DFT results

Within HSE12s, Sc3CoAl3Ga2 (P-62m) is found to have a theoretical band gap of 0.0 eV. Ga5IrSc (P4/mmm, tetragonal) was studied in r2SCAN meta-GGA (remark: doubtful), where its lowest optical phonon at the zone centre (negative if imaginary) equals 86.43 cm⁻¹. CuIr2Mg6 (P-3m1, trigonal) was studied in HSEsol, where its theoretical band gap equals 0.0 eV. Ti2GaGe3 (Amm2) (+2.4% biaxial strain in the (001) plane, other dimensions held) was studied in PET-OMAD-S (machine-learned potential) (remark: without LO-TO splitting), where its top optical phonon equals 255 cm⁻¹.